Task: estimate the r2SCAN result for K2BrF8 (space group #12).
Answer: separation of the two highest valence bands in the VBM spin channel 0.12 eV and energy separation between the spin-up and spin-down valence-band maxima 0.14 eV

Task: estimate the r2SCAN result for Sc2PTe (space group #160).
Answer: tellurium 5p occupation number per atom 4.6 and occupied Te 5p band center relative to the Fermi level -3.55 eV

Task: estimate the r2SCAN+rVV10 result for AsOF3 (arsenic oxide trifluoride) (space group #1).
Answer: fluorine 2p occupation number per atom 5.5 and barycentre of the filled part of the F 2p band referenced to the valence band edge Ev -2.55 eV

Q: What does r2SCAN give for Cs3KAu4 (space group Pmmm)?
A: The main component Vzz of the EFG tensor at K is 0.61 ×10²¹ V/m², the asymmetry parameter of the electric field gradient at K is 0.59, the absolute value of the nuclear quadrupole coupling constant of potassium is 0.883 MHz and the highest pure quadrupole resonance frequency of potassium is 0.467 MHz.

Task: estimate the r2SCAN+rVV10 result for C11H19Cl2NO3RuS2 (space group #2).
Answer: hole effective mass along the b axis 10 m0

Task: estimate the r2SCAN+rVV10 result for TaNbCS2 (space group P3m1).
Answer: λ at the reflectance dip 630 nm and reflectance at the dip 25 %

Q: What does r2SCAN+U give for Ba7Fe5Ge2O20 (space group #166)?
A: The plasma frequency is 0.49 eV, the rms Fermi velocity ⟨v_F²⟩^(1/2) is 1.39 ×10⁵ m/s, the ρλ is 332 ×10⁻¹⁶ Ω m², the ħω_p,min is 0.01 eV, the maximum plasma energy ħω_p is 0.60 eV and the ρ × λ (best axis) is 221 ×10⁻¹⁶ Ω m².

Task: estimate the HSE06 result for Li3Cd2PtO6 (space group C2/m).
Answer: calculated energy gap for one spin direction 3.98 eV